With DFT (PBE), we obtain for cubic barium fluoride (space group Fm-3m) (lattice fixed to that of PbF2) a conduction-band effective mass of 0.48 m_0.